Simulation summary

| Compound | Symmetry | System | Method | Remark | Surface energy γ [J m-2] |
|---|---|---|---|---|---|
| Zr2Ta3Ir(10-10) surface | P63/mmc | film thickness 4.8 Å | hybrid DFT (HSE06) | doubtful: it includes the strain energy of another functional's geometry | 2.6 |
| UCoGe(010) surface | Pnma | film thickness 6.5 Å | MACE-MPA-0 (machine-learned potential) | - | 1.5 |
| Nb4CrN5(110) surface | I4/m | film thickness 9.7 Å | DFT (PBEsol) | - | 2.0 |
| Cr4Ga(101) surface | I4/m | film thickness 7.9 Å | SevenNet-l3i5 (machine-learned potential) | - | 3.2 |
| AcCN2F | P21/m | (010) surface, 6.2 Å film | HISS | doubtful: it includes the strain energy of another functional's geometry | 0.7 |
| FrLiPo(100) surface | P4/nmm | film thickness 12.9 Å | hybrid DFT (HSE06) | - | 0.2 |
| beta-BiFeO3(001) surface | - | film thickness 10.7 Å | hybrid DFT (HSE06) | not the ground state; doubtful: it includes the strain energy of another functional's geometry | 0.8 |
| MgZrRhIn(110) surface | F-43m | film thickness 11.6 Å | MS-B86bl | doubtful: it includes the strain energy of another functional's geometry | 1.4 |